{"formula": "gas-phase fragmentation of the FeBr2(CO)2⁻ anion to FeBr(CO)2⁻ and atomic bromine", "xc": "ωB97M-V//ωB97X-D3(BJ)", "remark": "not checked against measurements; spin-contaminated", "energy of dissociation at 0 K [eV]": 3.47}
{"formula": "the gas-phase dissociation Ru(CO)(NH3)⁺ → Ru(CO)⁺ + NH3", "xc": "ωB97M-V//ωB97X-D3(BJ)", "remark": "not checked against measurements; a ground state's spin is unsure", "energy of dissociation at 0 K [eV]": 2.08}
{"formula": "gas-phase dissociation GaBr3(PMe3)⁻ → GaBr2(PMe3) + Br⁻", "xc": "ωB97M-V//ωB97X-D3(BJ)", "remark": "not checked against measurements", "energy of dissociation at 0 K [eV]": 1.47}
{"formula": "gas-phase dissociation Pd(acac)⁺ → Pd⁺ + acac", "case": "acac: acetylacetonato", "xc": "ωB97M-V//ωB97X-D3(BJ)", "remark": "not checked against measurements", "energy of dissociation at 0 K [eV]": 3.01}
{"formula": "the gas-phase dissociation Ru(EtCp)Me(CO)2⁺ → Ru(EtCp)Me(CO)⁺ + CO", "xc": "ωB97M-V//ωB97X-D3(BJ)", "remark": "not checked against measurements", "energy of dissociation at 0 K [eV]": 1.43}
{"formula": "the gas-phase dissociation GeH2Et⁺ → GeHEt⁺ + H", "xc": "ωB97M-V//ωB97X-D3(BJ)", "remark": "not checked against measurements", "energy of dissociation at 0 K [eV]": 3.35}
{"formula": "the gas-phase dissociation SiH2=NH⁻ → SiH2⁻ + NH", "case": "parent molecule: silanimine", "xc": "ωB97M-V//ωB97X-D3(BJ)", "remark": "not checked against measurements", "energy of dissociation at 0 K [eV]": 3.96}
{"formula": "the gas-phase dissociation GeCl(NMe2)2⁺ → Ge(NMe2)2 + Cl⁺", "xc": "ωB97M-V//ωB97X-D3(BJ)", "remark": "not checked against measurements", "energy of dissociation at 0 K [eV]": 8.74}
{"formula": "InI + F⁺ dissociation channel of isolated InFI⁺", "xc": "ωB97M-V//ωB97X-D3(BJ)", "remark": "not checked against measurements", "energy of dissociation at 0 K [eV]": 12.30}
{"formula": "gas-phase dissociation NHtBu⁺ (rearranged) → (CH3)2CNH⁺ + CH3", "case": "parent molecule: tert-butylaminyl radical", "xc": "ωB97M-V//ωB97X-D3(BJ)", "remark": "not checked against measurements", "energy of dissociation at 0 K [eV]": 4.70}
{"formula": "the gas-phase dissociation HNO⁻ → NO + H⁻", "xc": "ωB97M-V//ωB97X-D3(BJ)", "remark": "not checked against measurements", "energy of dissociation at 0 K [eV]": 1.61}
{"formula": "the gas-phase dissociation TiH2F⁻ → TiH2 + F⁻", "xc": "ωB97M-V//ωB97X-D3(BJ)", "remark": "not checked against measurements", "energy of dissociation at 0 K [eV]": 4.09}
{"formula": "gas-phase fragmentation of the WO2F2⁻ anion to WOF2⁻ and atomic oxygen", "xc": "ωB97M-V//ωB97X-D3(BJ)", "remark": "not checked against measurements", "energy of dissociation at 0 K [eV]": 7.13}
{"formula": "the gas-phase dissociation GeH2(iBu)⁻ → GeH2 + iBu⁻", "xc": "ωB97M-V//ωB97X-D3(BJ)", "remark": "not checked against measurements", "energy of dissociation at 0 K [eV]": 3.45}
{"formula": "the gas-phase dissociation RuH(PF3)2⁺ → RuH(PF3)⁺ + PF3", "xc": "ωB97M-V//ωB97X-D3(BJ)", "remark": "not checked against measurements", "energy of dissociation at 0 K [eV]": 2.14}
{"formula": "the gas-phase dissociation LiF⁻ → Li⁻ + F", "xc": "ωB97M-V//ωB97X-D3(BJ)", "remark": "not checked against measurements", "energy of dissociation at 0 K [eV]": 5.63}